Relaxed structures from a DFT study of the aqueous cleavage of the Si-O bond of SiF2-O in the ring SiF2O(SiH2O) (a cluster model of strained SiO2) by HF with H3O⁺; 3 further explicit waters, its parts already together

They can include metastable forms and fragments. Learned potentials proposed many of the starting structures.

The reactants' complex (3 F, 12 H, 6 O and 2 Si atoms, charge +1, singlet), relaxed in B3LYP-D4 in a continuum of water:
23
pbc="F F F"
F 0.282 0.702 2.195
Si 1.291 1.272 1.125
F 0.538 2.454 0.4
O 2.785 1.639 1.688
Si 3.52 0.486 0.667
O 1.929 0.136 0.11
F -0.805 -0.158 -2.823
O -2.524 0.067 0.891
O -1.117 -2.26 0.586
O -1.907 1.372 -1.387
O 0.496 -1.674 -1.223
H 4.354 1.094 -0.376
H 4.112 -0.637 1.402
H -1.294 0.543 -2.177
H -2.243 0.532 1.697
H -3.485 -0.04 0.983
H 1.136 -1.054 -0.774
H -1.721 -2.982 0.353
H -1.686 -1.461 0.731
H -2.129 0.926 -0.524
H -1.326 2.118 -1.166
H -0.205 -1.957 -0.477
H 0 -1.117 -1.901

The products' complex (3 F, 12 H, 6 O and 2 Si atoms, charge +1, singlet), relaxed in B3LYP-D4 in a continuum of water:
23
pbc="F F F"
F -0.675 2.896 -1.962
Si -0.095 2.328 -0.603
F 0.141 3.602 0.318
O 1.253 1.534 -0.806
Si 2.41 0.378 -0.531
O 1.733 -0.866 0.304
F -1.23 1.495 0.121
O 0.62 -0.303 2.587
O -0.573 -1.796 -0.528
O -1.888 -1.141 1.615
O -1.022 -0.095 -2.376
H 2.841 -0.144 -1.836
H 3.488 1.021 0.241
H 1.399 -0.681 1.244
H -0.299 -0.599 2.401
H -1.95 -0.002 -2.645
H 0.9 -0.798 3.372
H 0.366 -1.541 -0.251
H -1.158 -1.57 0.272
H -2.526 -0.418 1.491
H -2.381 -1.851 2.058
H -0.815 -1.151 -1.295
H -0.539 -0.3 -3.193

An intermediate (3 F, 12 H, 6 O and 2 Si atoms, charge +1, singlet), relaxed in B3LYP-D4 in a continuum of water:
23
pbc="F F F"
F 0.196 2.455 -0.307
Si -0.319 1.123 0.454
F -1.885 1.637 0.534
O -0.202 0.984 2.151
Si 1.358 0.349 2.221
O 1.352 0.437 0.561
F -1.938 1.526 3.867
O 2.771 -0.447 -1.244
O 0.697 -1.889 -1.851
O -0.786 -0.137 -0.601
O -3.047 -0.497 -1.535
H 2.317 1.254 2.875
H 1.393 -1.022 2.757
H -1.264 1.317 3.195
H 2.996 0.233 -1.906
H 2.219 0.007 -0.447
H 2.091 -1.072 -1.655
H 0.7 -2.782 -1.467
H 0.389 -1.995 -2.768
H -1.781 -0.256 -0.978
H -0.168 -0.819 -1.025
H -3.388 0.293 -1.988
H -3.701 -0.699 -0.844

An intermediate (3 F, 12 H, 6 O and 2 Si atoms, charge +1, singlet), relaxed in B3LYP-D4 in a continuum of water:
23
pbc="F F F"
F 1.84 1.689 -0.785
Si 0.229 1.658 -0.591
F -0.017 2.895 -1.67
O -0.507 2.531 0.685
Si -0.348 1.377 1.9
O 0.39 0.42 0.765
F -1.59 4.776 0.585
O 0.563 -3.287 -0.71
O -1.496 -1.726 -0.859
O -0.591 0.529 -1.509
O 1.812 -1.556 0.833
H -1.648 0.87 2.372
H 0.531 1.813 2.998
H -1.162 3.898 0.616
H 0.404 -4.161 -0.313
H -1.907 -1.67 0.024
H 0.963 -3.459 -1.58
H -0.715 -2.381 -0.8
H -1.118 -0.785 -1.103
H -0.916 0.823 -2.375
H 2.695 -1.336 0.484
H 1.411 -2.258 0.232
H 1.177 -0.659 0.8

An intermediate (3 F, 12 H, 6 O and 2 Si atoms, charge +1, singlet), relaxed in B3LYP-D4 in a continuum of water:
23
pbc="F F F"
F 0.122 -0.136 2.269
Si -1.172 -0.874 1.636
F -0.796 -1.992 0.53
O -2.737 -0.302 1.819
Si -2.767 0.86 0.618
O -1.196 0.459 0.238
F -1.287 -1.965 2.87
O 0.749 1.965 -0.052
O 1.791 -1.359 -1.74
O 2.762 0.321 0.044
O -0.429 -0.448 -2.203
H -2.922 2.229 1.142
H -3.734 0.551 -0.45
H 1.722 -2.253 -1.36
H 1.575 1.377 0.019
H 0.787 2.62 0.668
H 3.627 0.693 -0.199
H -0.109 1.341 0.098
H 0.768 -0.979 -1.955
H 2.206 -0.766 -1.038
H 2.879 -0.062 0.931
H -0.805 -0.161 -1.33
H -1.033 -1.123 -2.554
